Computed values

Within GGA-PBEsol, CoAuSn4 (P4/mmm) is found to have an elastic stiffness c33 of 127.4 GPa, an elastic stiffness c44 of 18.84 GPa, a VRH Poisson's ratio of 0.373, a speed of sound (longitudinal, polycrystalline) of 3.628 km s⁻¹, a transverse elastic wave velocity in the polycrystal of 1.635 km s⁻¹ and an elastic-constant Debye temperature T_D of 196.4 K.
Within GGA-PBEsol, Al2SiSe (I-42d, #122) is found to have an elastic stiffness c33 of 95.14 GPa, an elastic stiffness c44 of 39.46 GPa, a highest zone-center phonon frequency of the computed cell of 466.7 1/cm, a VRH Poisson's ratio of 0.289, a speed of sound (longitudinal, polycrystalline) of 6.052 km s⁻¹ and a transverse elastic wave velocity in the polycrystal of 3.298 km s⁻¹.